Calculated properties

compound	space group	case	method	remark	result
AgLaAsF	-	(100)-oriented slab, slab thickness of about 8 Å, indexed in the ordered cell, F atoms nearest the surface replaced with Cl	DFT-PBEsol	-	mean NN distance 2.544 Å; vertical height h between the lowest and highest atoms 8.256 Å; substituent–host nearest-neighbor distance in the film 2.859 Å
BiAu	-	(10-10)-oriented slab, t ≈ 12 Å, outermost Bi atoms replaced with Sn	DFT-PBEsol	-	mean NN distance 2.824 Å; vertical height h between the lowest and highest atoms 9.867 Å; substituent–host nearest-neighbor distance in the film 2.836 Å
Pd4RhSc5	P4/mmm, No. 123	(110) surface plane, slab thickness = 9.2 Å	DFT-r2SCAN	-	mean NN distance 2.722 Å; vertical distance between the film's topmost and bottommost nuclei 7.037 Å; smallest interatomic separation 2.588 Å
Cs2MnCl6	Fm-3m	(110) surface, 10.7 Å film	DFT-HSE06	-	mean NN distance 2.572 Å; vertical distance between the film's topmost and bottommost nuclei 10.46 Å; smallest interatomic separation 2.258 Å
Zn2Co5Fe	I4/mmm, No. 139	(100) surface plane, slab thickness = 7.9 Å	DFT-PBEsol	-	mean NN distance 2.360 Å; vertical distance between the film's topmost and bottommost nuclei 6.284 Å; smallest interatomic separation 2.294 Å
Pd2Te3	R-3c, No. 167	(10-11) surface plane, slab thickness = 8.6 Å	DFT-PBEsol	-	mean NN distance 2.599 Å; vertical distance between the film's topmost and bottommost nuclei 6.893 Å; smallest interatomic separation 2.559 Å
Ni2In3	P-3m1	(11-20) surface, 6.5 Å film	DFT-r2SCAN	-	mean NN distance 2.596 Å; vertical distance between the film's topmost and bottommost nuclei 4.620 Å; smallest interatomic separation 2.528 Å
PtS2	Pbca, No. 61	nanosheet, 2-layer slab	r2SCAN+rVV10	-	mean NN distance 2.182 Å; vertical height h between the lowest and highest atoms 5.292 Å; average spacing between neighboring layers 3.997 Å
Ta4Mo	I4/m	(100) surface, 7.3 Å film	DFT-r2SCAN	-	mean NN distance 2.701 Å; vertical distance between the film's topmost and bottommost nuclei 6.176 Å; smallest interatomic separation 2.681 Å
Bi2MnMgS4Cl2	C2/m, No. 12	(010) surface plane, slab thickness = 3.8 Å	DFT-HSE06	not the ground state	mean NN distance 2.447 Å; vertical distance between the film's topmost and bottommost nuclei 2.935 Å; smallest interatomic separation 2.315 Å
Ti4C3O	R-3m, No. 166	(11-20) surface plane, slab thickness = 6.1 Å	DFT-r2SCAN	-	mean NN distance 2.009 Å; vertical distance between the film's topmost and bottommost nuclei 4.635 Å; smallest interatomic separation 1.960 Å
BaPt2GeBi	P21/m	(100) surface, 19.1 Å film	DFT-r2SCAN	-	mean NN distance 2.699 Å; vertical distance between the film's topmost and bottommost nuclei 17.38 Å; smallest interatomic separation 2.445 Å
La4N2SSe2	C2/m, No. 12	(010) surface plane, slab thickness = 8.0 Å	DFT-r2SCAN	-	mean NN distance 2.447 Å; vertical distance between the film's topmost and bottommost nuclei 6.214 Å; smallest interatomic separation 2.038 Å
InTeS2	R-3m, No. 166	(11-20) surface plane, slab thickness = 13.2 Å	DFT-r2SCAN	-	mean NN distance 2.582 Å; vertical distance between the film's topmost and bottommost nuclei 11.65 Å; smallest interatomic separation 2.503 Å
Cr3V5	-	(110)-oriented slab, t ≈ 8 Å, outermost Cr atoms replaced with Ti	DFT-PBEsol	-	mean NN distance 2.457 Å; vertical height h between the lowest and highest atoms 6.659 Å; substituent–host nearest-neighbor distance in the film 2.538 Å
C54 TiGe2	-	(010) surface plane, slab thickness = 10.7 Å	DFT-r2SCAN	-	mean NN distance 2.604 Å; vertical distance between the film's topmost and bottommost nuclei 9.857 Å; smallest interatomic separation 2.553 Å
CoSe	R-3m	sheet, 1 layer	r2SCAN+rVV10	-	mean NN distance 2.263 Å; vertical height h between the lowest and highest atoms 3.047 Å; a-axis lattice constant 3.689 Å
Zn5Hf4Ca	P4/mmm, No. 123	(110) surface plane, slab thickness = 9.4 Å	DFT-r2SCAN	-	mean NN distance 2.814 Å; vertical distance between the film's topmost and bottommost nuclei 8.171 Å; smallest interatomic separation 2.724 Å
Nb2Hf2CN2	Imm2, No. 44	(010) surface plane, slab thickness = 11.1 Å	DFT-r2SCAN	-	mean NN distance 2.163 Å; vertical distance between the film's topmost and bottommost nuclei 9.269 Å; smallest interatomic separation 2.073 Å
AuCaAs	P63mc, No. 186	(11-20) surface plane, slab thickness = 6.6 Å	DFT-PBEsol	-	mean NN distance 2.699 Å; vertical distance between the film's topmost and bottommost nuclei 5.609 Å; smallest interatomic separation 2.508 Å
PbTe3	P4/nmm, No. 129	(100) surface plane, slab thickness = 13.4 Å	DFT-r2SCAN	-	mean NN distance 2.993 Å; vertical distance between the film's topmost and bottommost nuclei 11.49 Å; smallest interatomic separation 2.784 Å
PtSrBaSi	R3m, No. 160	(11-20) surface plane, slab thickness = 6.4 Å	DFT-r2SCAN	-	mean NN distance 2.778 Å; vertical distance between the film's topmost and bottommost nuclei 4.969 Å; smallest interatomic separation 2.339 Å
Ga4Rh	P-421c, No. 114	(001) surface plane, slab thickness = 13.0 Å	DFT-r2SCAN	-	mean NN distance 2.517 Å; vertical distance between the film's topmost and bottommost nuclei 11.97 Å; smallest interatomic separation 2.477 Å
IrB2	Pmmn, No. 59	(100) surface plane, slab thickness = 4.7 Å	DFT-r2SCAN	-	mean NN distance 1.853 Å; vertical distance between the film's topmost and bottommost nuclei 3.041 Å; smallest interatomic separation 1.703 Å